Calculated properties

H3O⁺-assisted hydrolysis of Si(OH)2F–OSi(OH)3 (a cluster mimicking SiO2) at the Si–O bond in water, no further explicit waters, etchant at 1 mol/L, associative path
functional: DLPNO-CCSD(T)/CBS//B3LYP-D4 plus ωB97M-V/SMD solvation
remark: this method missed its lab check; the change with temperature is unreliable; with so few waters the barrier may be far off
log10(k_Eyring/s⁻¹) per bond at 80 °C with 1 mol/L etchant: -1.9
log10(k_Eyring/s⁻¹) per bond at 160 °C with 1 mol/L etchant: -0.4

tetragonal SrTiO3 [I4/mcm], Rh on Ti's site, charge 0, spin 1/2, about C1 symmetry, nucleus: O with 2 Ti at 1.88 to 2.03 Å and 2 Sr at 2.65 to 2.69 Å, 4.25 Å from the atom with the most spin
functional: r²SCAN on HSE06 geometries
remark: some of the distortion may be the host's own
oxygen-17 quadrupole coupling constant (QCC): -0.86 MHz
Voronoi spin population of the atom: 0.012 electrons